At the r²SCAN+rVV10 level, the reaction Si-O + H2O → Si-OH + H-O of one molecule with one Si-O bond in amorphous SiOCN with 11% H (modelled as Si40O40N18C10H14) (lowest found in a search over such bonds) (remark: barely checked against measurements; the glass is a bond-switching model; probably about 0.2 eV too low, to judge by coupled cluster on molecules) shows an E(TS) − E(free molecule) − E(empty glass) of 0.23 eV.
At the ωB97M-V/SMD//B3LYP-D4 level, the second transition state in the aqueous cleavage of the Ge-O bond of Ge(GeH3)3-OH (a cluster model of germanium) by F⁻ (3 further explicit waters, etchant at 1 mol/L, associative path; at this point: Ge-O breaks and H transfer) shows a Ge(central)–O(leaving) Wiberg index of 0.28, an IAO charge on the central Ge atom of 0.49 e and a partial charge on the leaving oxygen from intrinsic atomic orbital analysis of -0.82 e.